Calculated properties

| Compound | Symmetry | System | Theory | Remark | Result |
|---|---|---|---|---|---|
| otherwise clean Si(001)-2×1 | - | reaction SiH3* → SiH2* + H* (decomposition of an adsorbed fragment; the group's H moves to a surface Si atom that is bonded to its site, and its Si atom bonds to a surface Si atom that is bonded to its site) at neighbouring atoms of two dimers in one row (Si-SiH3 and Si-H), 2.36 nm² cell | rev-vdW-DF2//r2SCAN+rVV10 | not checked against measurements; a state with two lone dangling bonds may have a lower, spin-polarized form | reaction energy (ΔE_rxn) -0.12 eV |
| BeO | P63mc | inversion domain boundary of the type IDB* on (10-10), under 2% tensile biaxial strain in the plane, repeated every 30 Å | r2SCAN meta-GGA | not checked against measurements; a shift away from the gap comes only from the repetition | calculated BGN -0.001 eV; ΔE_VBM (E_VBM minus that of the perfect crystal) -0.004 eV; ΔEc relative to the perfect crystal (positive = higher in energy) -0.003 eV |
| gas-phase dissociative ionization e⁻ + SeCl(NHMe) → SeCl⁺ + NHMe + 2 e⁻ | - | - | PBE0-D3(BJ)//ωB97X-D3(BJ) | not checked against measurements | thermochemical threshold at 0 K 11.73 eV |
| gaseous P(NMe2) | - | - | ωB97M-V//PBE0-D3(BJ) | - | E(triplet) − E(singlet) 20.8 kJ mol⁻¹ |